First-principles data

With DFT (PBE), we obtain for the magnesium cadmium zinc oxide MgCd₂ZnO₄ (P3m1) (biaxially strained by -1.5% in the (112̄0) plane, cell otherwise fixed) an electron effective mass of 0.12 m_e.

With PET-MAD-S 1.6 (machine-learned potential), we obtain for the zirconium titanium nitride ZrTi₂N₃ (P3̄m1) ((0001) plane strained biaxially by +1.5%) an energy relative to the unstrained structure of 5.494 meV/atom and an average in-plane normal stress (+ tensile, − compressive) of 5.603 GPa.